SCAN predicts that B1 VC ((001)-plane biaxial strain: -1%) has a DOS near EF (about ±0.2 eV) of 0.526 states/eV per atom, a mean magnitude of the group velocity on the Fermi surface of 4.994 10⁵ m/s, a total energy per atom referenced to zero strain of 4.969 meV/atom and an average in-plane stress (σxx + σyy)/2 (tensile > 0) of -7.347 GPa.

WC predicts that the tantalum niobium nitride TaNbN (Cm, No. 8) ((001)-plane biaxial strain: +1.6%) has a DOS near EF (about ±0.2 eV) of 0.387 states/eV per atom.

PBE predicts that BaSrCoNiO5 (Pmmm, No. 47) (at 8 GPa) has a DOS near EF (about ±0.2 eV) of 0.733 states/eV per atom, a spin polarisation near the Fermi level of -86.32 % and a largest atomic spin magnetic moment of 2.229 Bohr magnetons.

PBE gives TiPdAlAs (Pmn21) (+1.6% uniaxial strain along [010], other dimensions held) a DOS near EF (about ±0.2 eV) of 0.652 states/eV per atom, a total energy per atom referenced to zero strain of 1.944 meV/atom and a σ (uniaxial, tension positive) of 2.373 GPa.

PBE predicts that the cesium lead mercury bromide Cs2PbHgBr6 (P4/mmm, No. 123) (at 1.5 GPa) (remark: doubtful) has a DOS near EF (about ±0.2 eV) of 0.041 states/eV per atom.

PBE gives Mo2Cr2CN3 (P3m1, No. 156) (+1.5% (10-10) biaxial strain, out-of-plane dimension fixed) (remark: doubtful) a DOS near EF (about ±0.2 eV) of 0.515 states/eV per atom, a total energy per atom referenced to zero strain of 10.73 meV/atom and an average in-plane stress (σxx + σyy)/2 (tensile > 0) of 12.15 GPa.

SCAN gives TaNbCN (P4/mmm) (+3% uniaxial strain along [001]) a DOS near EF (about ±0.2 eV) of 0.381 states/eV per atom, a mean magnitude of the group velocity on the Fermi surface of 8.459 10⁵ m/s, a total energy per atom referenced to zero strain of 16.98 meV/atom and a σ (uniaxial, tension positive) of 15.97 GPa.

MS2 gives a two-dimensional crystal of GeZrBi2Br2 (at the lattice parameters of HfZrBi2Br2) (remark: doubtful) a DOS near EF (about ±0.2 eV) of 0.477 states/eV per atom.

AM05 gives PbSi3C2Ge2 (Cmm2, No. 35) a DOS near EF (about ±0.2 eV) of 0.266 states/eV per atom.

LDA gives δ′-Ti2N (I41/amd) (-1.5% biaxial strain in the (001) plane) a DOS near EF (about ±0.2 eV) of 0.371 states/eV per atom, a total energy per atom referenced to zero strain of 9.195 meV/atom and an average in-plane stress (σxx + σyy)/2 (tensile > 0) of -8.555 GPa.

BLYP gives the strontium titanium niobium oxide Sr2TiNbO6 (I4/m, No. 87) ((001)-plane biaxial strain: +3%) a DOS near EF (about ±0.2 eV) of 0.256 states/eV per atom, a total energy per atom referenced to zero strain of 19.58 meV/atom and an average in-plane stress (σxx + σyy)/2 (tensile > 0) of 7.677 GPa.

r2SCAN gives the titanium niobium nitride Ti2Nb3N5 (C2/m, No. 12) (uniaxial strain ε = -1% along [100]) a DOS near EF (about ±0.2 eV) of 0.419 states/eV per atom, a total energy per atom referenced to zero strain of 0.903 meV/atom and a σ (uniaxial, tension positive) of -2.484 GPa.

AM05 predicts that the zirconium nickel silicide Zr3NiSi4 (Pm, No. 6) has a DOS near EF (about ±0.2 eV) of 0.521 states/eV per atom.

optB86b-vdW predicts that a two-dimensional crystal of HfPtS2Te2 has a DOS near EF (about ±0.2 eV) of 0.298 states/eV per atom.

PBEsol gives fluorite-type NiSi2 a DOS near EF (about ±0.2 eV) of 0.298 states/eV per atom, a mean magnitude of the group velocity on the Fermi surface of 6.612 10⁵ m/s, a Voigt–Reuss–Hill shear modulus of 51.67 GPa, a modulus of elasticity (Hill average) of 139.8 GPa, an elastic stiffness coefficient c11 of 198.6 GPa and an elastic stiffness coefficient c12 of 138.6 GPa.

revPBE predicts that W (Im-3m, No. 229) has a DOS near EF (about ±0.2 eV) of 0.456 states/eV per atom and a mean magnitude of the group velocity on the Fermi surface of 8.016 10⁵ m/s.

AM05 predicts that Sb2V2P3Cl3 (Pmm2, No. 25) has a DOS near EF (about ±0.2 eV) of 0.695 states/eV per atom, a spin polarisation near the Fermi level of 44.01 % and a largest atomic spin magnetic moment of 1.857 Bohr magnetons.

LDA predicts that a sheet of VTe2 has a DOS near EF (about ±0.2 eV) of 0.872 states/eV per atom and a largest atomic spin magnetic moment of 0.008 Bohr magnetons.

PBEsol gives PbGe7 (P3m1) (+2.4% uniaxial strain along [1-100]) a DOS near EF (about ±0.2 eV) of 0.148 states/eV per atom.

r2SCAN+rVV10 predicts that WPCl (P-6m2, No. 187) has a DOS near EF (about ±0.2 eV) of 0.591 states/eV per atom.

rev-vdW-DF2 gives the titanium molybdenum nitride TiMoN2 (P-3m1, No. 164) (at the lattice parameters of ZrMoN2) (remark: doubtful) a DOS near EF (about ±0.2 eV) of 0.332 states/eV per atom.

PBEsol gives W2MoGeSi5 (Cm, No. 8) ((100)-plane biaxial strain: +2%) a DOS near EF (about ±0.2 eV) of 0.117 states/eV per atom, a total energy per atom referenced to zero strain of 17.45 meV/atom and an average in-plane stress (σxx + σyy)/2 (tensile > 0) of 9.980 GPa.

optB86b-vdW gives the manganese silicide MnSi2 (I4/mcm, No. 140) a DOS near EF (about ±0.2 eV) of 0.594 states/eV per atom.

r2SCAN predicts that the barium aluminum silicide Ba3Al2Si2 (Immm, No. 71) ((001)-plane biaxial strain: +0.5%) has a DOS near EF (about ±0.2 eV) of 0.391 states/eV per atom, a total energy per atom referenced to zero strain of 0.296 meV/atom and an average in-plane stress (σxx + σyy)/2 (tensile > 0) of 0.398 GPa.